Simulation summary

ωB97M-V/SMD//B3LYP-D4 with no outer waters run on [Cd(C2H8N2)(OH)(H2O)2]+ in water, distorted trigonal bipyramidal, singlet, ligand bound by 2 amine N; ligand, in any protonation state: ethylenediamine finished: IAO-derived charge on the cadmium atom = 1.52 e, intrinsic atomic orbital charge on the ethylenediamine ligand = 0.22 e, net IAO charge on coordinated hydroxide = -0.82 e, mean net charge per inner-sphere water molecule in the intrinsic atomic orbital basis = 0.04 e, most positive IAO partial charge among the hydrogen atoms = 0.428 e